First-principles data

compound, symmetry, system, method, remark, result
β-quartz silicon(IV) oxide, -, -1.2% isotropic strain within the (0001) plane, Tersoff (force field), -, energy relative to the unstrained structure 1.325 meV/atom; mean biaxial stress (tension positive) -1.238 GPa
PtCuAl3, P3m1, -1% biaxial strain in the (0001) plane, EAM (force field), doubtful: it relaxed to a cell whose proportions differ from the given one's by over 8%, energy relative to the unstrained structure 1.646 meV/atom; mean biaxial stress (tension positive) -1.659 GPa
TiSi3O8, Cmmm, -0.8% biaxial strain in the (100) plane, rigid-ion Morse (force field), -, energy relative to the unstrained structure 2.023 meV/atom; mean biaxial stress (tension positive) -4.604 GPa
ZrVSe4, Pc, "-3.6% biaxial strain parallel to (001), zero out-of-plane strain", SevenNet-0 (machine-learned potential), -, energy relative to the unstrained structure 28.68 meV/atom; mean biaxial stress (tension positive) -6.272 GPa
senarmontite (antimony sesquioxide), -, +1% isotropic strain within the (001) plane, rev-vdW-DF2, -, energy relative to the unstrained structure 0.317 meV/atom; mean biaxial stress (tension positive) 0.477 GPa
titanium(IV) oxide(B), C2/m, under uniaxial strain of -1% in the [010] direction, PET-OMAD-S (machine-learned potential), -, energy relative to the unstrained structure 0.888 meV/atom; uniaxial stress σ (positive in tension) -2.361 GPa
TiGeO4, Cmmm, +2% isotropic strain within the (100) plane, PW91, -, energy relative to the unstrained structure 12.77 meV/atom; mean biaxial stress (tension positive) 10.05 GPa
Hg3Zn5Se8, Pm, "+2% biaxial strain parallel to (001), zero out-of-plane strain", DFT-LDA, -, energy relative to the unstrained structure 8.290 meV/atom; mean biaxial stress (tension positive) 2.651 GPa
triclinic nickel(II) metavanadate, -, under uniaxial strain of +1% in the [001] direction, PET-OMat-S (machine-learned potential), -, energy relative to the unstrained structure 0.488 meV/atom; uniaxial stress σ (positive in tension) 1.364 GPa
BaAgAs, P63/mmc, -1.5% biaxial strain in the (10-10) plane, r2SCAN meta-GGA, -, energy relative to the unstrained structure 4.382 meV/atom; mean biaxial stress (tension positive) -1.622 GPa
wurtzite indium monophosphide, -, under uniaxial strain of +2% in the [0001] direction, PET-MAD-S 1.6 (machine-learned potential), -, energy relative to the unstrained structure 3.612 meV/atom; uniaxial stress σ (positive in tension) 2.261 GPa
CaZnFe4O8, R3m, "uniaxial ε_[1-100] = -4.5%, ε⊥ = 0", rigid-ion Morse (force field), -, energy relative to the unstrained structure 19.94 meV/atom; uniaxial stress σ (positive in tension) -13.29 GPa
Rb4Si2GeCS2, Cm, under uniaxial strain of +1.6% in the [100] direction, DFT (PBE), -, energy relative to the unstrained structure 0.571 meV/atom; uniaxial stress σ (positive in tension) 0.414 GPa
wurtzite beryllium monoxide, P63mc, "uniaxial ε_[0001] = +3%, ε⊥ = 0", DFT (PBEsol), -, energy relative to the unstrained structure 8.452 meV/atom; uniaxial stress σ (positive in tension) 13.33 GPa
PtSe2 (platinum(IV) selenide), -, "isolated sheet, biaxial in-plane strain ε = +2.4%", r2SCAN meta-GGA, -, energy relative to the unstrained structure 13.89 meV/atom; average in-plane stress (tensile positive) 2.305 N/m
Hf2TiC3, P-3m1, "+1.5% biaxial strain in the (0001) plane, other dimensions held", PET-OMAD-S (machine-learned potential), -, energy relative to the unstrained structure 8.710 meV/atom; mean biaxial stress (tension positive) 7.939 GPa
TiWSi4, Amm2, -3.6% isotropic strain within the (001) plane, PET-OMat-S (machine-learned potential), -, energy relative to the unstrained structure 32.71 meV/atom; mean biaxial stress (tension positive) -10.21 GPa
CrTiNbN3, P3m1, -1% isotropic strain within the (0001) plane, PET-OMat-S (machine-learned potential), -, energy relative to the unstrained structure 2.384 meV/atom; mean biaxial stress (tension positive) -2.844 GPa
Si2CGe, P3m1, -2% isotropic strain within the (10-10) plane, PET-OMAD-S (machine-learned potential), -, energy relative to the unstrained structure 9.006 meV/atom; mean biaxial stress (tension positive) -4.692 GPa
δ-AuSn, P63/mmc, +2% biaxial strain in the (10-10) plane, DFT (PBEsol), doubtful, energy relative to the unstrained structure 3.644 meV/atom
3R-ScCuO2, -, under +2.25% shear between [11-20] and [1-100], CHGNet 0.3.0 (machine-learned potential), -, energy relative to the unstrained structure 0.852 meV/atom; shear stress component 0.948 GPa
smithsonite (zinc(II) carbonate), -, under uniaxial strain of +1.5% in the [1-100] direction, DFT-LDA, -, energy relative to the unstrained structure 1.256 meV/atom; uniaxial stress σ (positive in tension) 2.988 GPa
Ge3Si, P-6m2, under uniaxial strain of -2% in the [0001] direction, Tersoff (force field), -, energy relative to the unstrained structure 4.448 meV/atom; uniaxial stress σ (positive in tension) -3.257 GPa
CoCu, Pmm2, +1.5% isotropic strain within the (001) plane, PET-OMat-S (machine-learned potential), -, energy relative to the unstrained structure 4.800 meV/atom; mean biaxial stress (tension positive) 4.452 GPa